- β-Si3N4(0001) surface with 6.0 NH2 and 6.0 NH groups per nm², C atom (in C12H27HfO3; bonded to O and 3 C; one of 3 alike) of the adsorbed product of the step N-H* + Hf(OtBu)4 → N-Hf(OtBu)3* + tBuOH, adsorbate coverage of 0.67 per nm²: HSE06 ΔSCF on r²SCAN+rVV10 geometries (remark: its lab check passed, but had no case like this; the product may have lower forms) C 1s XPS binding energy referred to the vacuum level of the surface before adsorption and calibrated to a single measured peak 290.76 eV
- bare Rh(111) surface, C atom (bonded to 2 F, and to 2 Rh of the surface) of intact adsorbed CF2, adsorbate coverage of 1.01 per nm²: r²SCAN ΔSCF on r²SCAN+rVV10 geometries (remark: its lab check passed, but had no case like this) Fermi-referenced C 1s XPS binding energy calibrated to a single measured peak 286.93 eV
- clean NiSi(010) slab (Miller indices referred to the Pnma cell with b shortest), C atom (bonded to 3 H and Si) of intact adsorbed SiMeCl3, adsorbate coverage of 0.89 per nm²: r²SCAN ΔSCF on r²SCAN+rVV10 geometries (remark: its lab check passed, but had no case like this; the thin slab distorts; the surface is metastable, as it has a lower form; at best metastable, as a reacted form is lower) Fermi-referenced C 1s XPS binding energy calibrated to a single measured peak 284.39 eV
- bare Ru(0001) surface, C atom (in C6H5CoO; bonded to H, 2 C and Co; one of 5 alike) of reacted CoCp(CO)2 (split into C6H5CoO (on Ru) and CO (on Ru)), adsorbate coverage of 0.99 per nm²: r²SCAN ΔSCF on r²SCAN+rVV10 geometries (remark: its lab check passed, but had no case like this; other products may be lower) Fermi-referenced C 1s XPS binding energy calibrated to a single measured peak 284.23 eV
- amorphous SiO2 with 4.1 OH groups/nm², C atom (in a molecule with no bond to the surface; bonded to H, 2 C and Mo; one of 12 alike) of intact adsorbed Mo(C6H6)2, adsorbate coverage of 0.69 per nm²: r²SCAN ΔSCF on r²SCAN+rVV10 geometries (remark: its lab check passed, but had no case like this; one small patch, and a learned potential made the glass; the surface is metastable, as it has a lower form) C 1s XPS binding energy referred to the vacuum level of the surface before adsorption and calibrated to a single measured peak 290.06 eV
- Si(100)-(2×1) with the dangling bond of every dimer atom saturated by one Cl, C atom (in C3H6O2; bonded to 3 H and C) of reacted EtCOOH (inserted into a surface Si-Si bond), adsorbate coverage of 0.85 per nm²: PBEsol ΔSCF on r²SCAN+rVV10 geometries (remark: other products may be lower) C 1s XPS binding energy referred to the vacuum level of the surface before adsorption and calibrated to a single measured peak 290.20 eV
- clean NiAl(110) surface, C atom (bonded to 3 H and Si; one of 2 alike) of intact adsorbed SiMe2(NMe2)2, adsorbate coverage of 1.08 per nm²: RPBE ΔSCF on r²SCAN+rVV10 geometries (remark: its lab check passed, but had no case like this; the hole is probably overscreened in this small cell) Fermi-referenced C 1s XPS binding energy calibrated to a single measured peak 285.01 eV
- bare C54-TiSi2(001), C atom (bonded to H, C and N) of intact adsorbed pyrrole, coverage 0.64 per nm²: r²SCAN ΔSCF on r²SCAN+rVV10 geometries (remark: its lab check passed, but had no case like this; the thin slab distorts; the surface is metastable, as it has a lower form) Fermi-referenced C 1s XPS binding energy calibrated to a single measured peak 285.21 eV
- bare Mo(110), C atom (in C4H12NSi; bonded to 3 H and N; one of 2 alike) of reacted SiMe3(NMe2) (split into C4H12NSi (on Mo) and CH3 (on Mo)), coverage 0.89 per nm²: r²SCAN ΔSCF on r²SCAN+rVV10 geometries (remark: its lab check passed, but had no case like this; other products may be lower) Fermi-referenced C 1s XPS binding energy calibrated to a single measured peak 285.65 eV
- bare Ir(111) surface, C atom (in C14H17Ru; bonded to 3 C and Ru) of reacted Ru(EtCp)2 (split into C14H17Ru (on Ir) and H (on Ir)), adsorbate coverage of 0.98 per nm²: PBEsol ΔSCF on r²SCAN+rVV10 geometries (remark: its lab check passed, but had no case like this; other products may be lower) Fermi-referenced C 1s XPS binding energy calibrated to a single measured peak 284.85 eV
- bare Al(111) surface, C atom (bonded to 3 H and Si; one of 3 alike) of intact adsorbed SiMe3(NMe2), adsorbate coverage of 0.91 per nm²: r²SCAN ΔSCF on r²SCAN+rVV10 geometries (remark: its lab check passed, but had no case like this; the hole is probably overscreened in this small cell) Fermi-referenced C 1s XPS binding energy calibrated to a single measured peak 285.10 eV
- clean RuAl(110) surface, C atom (in CH3; bonded to 3 H, and to 2 Ru of the surface) of reacted GaMe3 (split into CH3Ga (on Ru), CH3 (on Ru) and CH3 (on Al and Ru)), adsorbate coverage of 1.00 per nm²: PBEsol ΔSCF on r²SCAN+rVV10 geometries (remark: its lab check passed, but had no case like this; other products may be lower) Fermi-referenced C 1s XPS binding energy calibrated to a single measured peak 284.02 eV
- clean (-111) face of ZrO2 in the monoclinic phase, C atom (in C3H9Si; bonded to 3 H and Si; one of 3 alike) of the adsorbed product of the step SiMe3(NMe2) → SiMe3* + NMe2*, adsorbate coverage of 0.75 per nm²: PBEsol ΔSCF on r²SCAN+rVV10 geometries (remark: its lab check passed, but had no case like this; the product may have lower forms) C 1s XPS binding energy referred to the vacuum level of the surface before adsorption and calibrated to a single measured peak 289.41 eV
- hydroxylated α-Al2O3(0001) surface with 15.3 bridging OH groups per nm², C atom (in a molecule with no bond to the surface; bonded to H and 2 C; one of 5 alike) of intact adsorbed aniline, adsorbate coverage of 0.73 per nm²: HSE06 ΔSCF on r²SCAN+rVV10 geometries C 1s XPS binding energy referred to the vacuum level of the surface before adsorption and calibrated to a single measured peak 289.42 eV
- hydroxylated monoclinic HfO2(-111), with 2.3 terminal OH and 2.3 bridging OH per nm², C atom (in C7H11HfN; bonded to 3 H and N; one of 2 alike) of the adsorbed product of the step O-H* + O-Hf(C5H5)(NMe2)2* → (O)2Hf(C5H5)(NMe2)* + HNMe2 (earlier: HfCp(NMe2)3 binds at O-H and loses NMe2 as HNMe2), coverage 0.76 per nm²: r²SCAN ΔSCF on r²SCAN+rVV10 geometries (remark: its lab check passed, but had no case like this; the product may have lower forms) C 1s XPS binding energy referred to the vacuum level of the surface before adsorption and calibrated to a single measured peak 290.37 eV
- bare Cu(111) surface, C atom (in C2H6N; bonded to 3 H and N; one of 2 alike) of the adsorbed product of the step SiMe3* → SiMe2* + Me* (earlier: SiMe3(NMe2) dissociates at its bond to NMe2), adsorbate coverage of 1.14 per nm²: PBEsol ΔSCF on r²SCAN+rVV10 geometries (remark: its lab check passed, but had no case like this; the product may have lower forms) Fermi-referenced C 1s XPS binding energy calibrated to a single measured peak 285.03 eV
- In2O3(111) (bixbyite, clean surface), C atom (in C2H3O2; bonded to 3 H and C) of reacted acetic acid (split into C2H3O2 (on In) and H (on O)), adsorbate coverage of 0.56 per nm²: HSE06 ΔSCF on r²SCAN+rVV10 geometries (remark: other products may be lower) C 1s XPS binding energy referred to the vacuum level of the surface before adsorption and calibrated to a single measured peak 290.78 eV
- gaseous tetraisopropoxotitanium (Ti(OiPr)4), C atom (bonded to 3 H and C; one of 8 alike), isolated molecule: HSE06 ΔSCF on r²SCAN+rVV10 geometries vacuum-referenced C 1s core-level binding energy calibrated against one experimental peak 290.16 eV, C 1s binding energy shift relative to C bonded to 4 H in gas-phase CH4 -0.68 eV
- amorphous InGaZnO4 with 6.9 OH groups/nm², C atom (bonded to H and 2 C; one of 5 alike) of intact adsorbed aniline, adsorbate coverage of 0.86 per nm²: r²SCAN ΔSCF on r²SCAN+rVV10 geometries (remark: its lab check passed, but had no case like this; one small patch, and a learned potential made the glass; the surface is metastable, as it has a lower form) C 1s XPS binding energy referred to the vacuum level of the surface before adsorption and calibrated to a single measured peak 289.83 eV
- bare W(110), C atom (bonded to 3 H and C) of intact adsorbed HexSH, coverage 0.88 per nm²: RPBE ΔSCF on r²SCAN+rVV10 geometries (remark: its lab check passed, but had no case like this; at best metastable, as a reacted form is lower) Fermi-referenced C 1s XPS binding energy calibrated to a single measured peak 284.52 eV
- clean AlN(10-10) surface, C atom (bonded to 2 H, C and S) of intact adsorbed EtSH, adsorbate coverage of 1.08 per nm²: r²SCAN ΔSCF on r²SCAN+rVV10 geometries (remark: its lab check passed, but had no case like this; at best metastable, as a reacted form is lower) C 1s XPS binding energy referred to the vacuum level of the surface before adsorption and calibrated to a single measured peak 291.00 eV
- gaseous tetrakis(tert-butoxo)hafnium (Hf(OtBu)4), C atom (bonded to 3 H and C; one of 12 alike), isolated molecular species: HSE06 ΔSCF on r²SCAN+rVV10 geometries (remark: its lab check passed, but lacked some of these elements) vacuum-referenced C 1s core-level binding energy calibrated against one experimental peak 290.05 eV, C 1s binding energy shift relative to C bonded to 4 H in gas-phase CH4 -0.79 eV
- gaseous bis(1-dimethylamino-2-methyl-2-propoxo)germanium (Ge(dmamp)2), C atom (bonded to 3 H and C; the higher in binding energy of 2 such; one of 2 alike), isolated molecular species: r²SCAN ΔSCF on r²SCAN+rVV10 geometries vacuum-referenced C 1s core-level binding energy calibrated against one experimental peak 289.90 eV, C 1s binding energy shift relative to C bonded to 4 H in gas-phase CH4 -0.94 eV, initial-state term of ΔEB(C 1s) relative to C attached to 4 H in CH4 gas 0.01 eV, final-state contribution to the C 1s core-level shift relative to C bonded to 4 H in gas-phase CH4 -0.95 eV
- gaseous butylphosphonic acid (BuPO3H2), C atom (bonded to 2 H and 2 C; C-C 1.52 to 1.53 Å), isolated molecular species: HSE06 ΔSCF on r²SCAN+rVV10 geometries vacuum-referenced C 1s core-level binding energy calibrated against one experimental peak 290.82 eV, C 1s binding energy shift relative to C bonded to 4 H in gas-phase CH4 -0.02 eV